With r2SCAN, we obtain for SrPd6As2 (space group P4/mmm) a reflectivity at 450 nm of 56 %, a reflectivity at 550 nm of 55 %, a reflectivity at 633 nm of 57 % and a reflectivity at 650 nm of 59 %.